| Crystal | System | Functional | Remark | Arrhenius activation energy of molecular desorption (250 °C) [eV] | Log10 of the rate constant of molecular desorption in s⁻¹ (150 °C) | Log10 of the rate constant of molecular desorption in s⁻¹ (250 °C) | Log10 of the rate constant of molecular desorption in s⁻¹ (350 °C) |
|---|---|---|---|---|---|---|---|
| a-SiO2 (4.1 OH/nm²) | (1-ethyl-1,4-cyclohexadiene)(ethylbenzene)ruthenium adsorbed on a full inhibitor layer of butylphosphonic acid (bound by BuPO3H2 + OH* → PC4H10O3* + H2O; 3.4 per nm²), less one molecule per cell,, 1.45 nm² cell | transition-state theory on rev-vdW-DF2//r²SCAN+rVV10 | not checked against measurements; one patch of a glass that a learned potential made; the slab has a lower form; with estimated vibrations | 0.78 | 9.8 | 11.6 | 12.8 |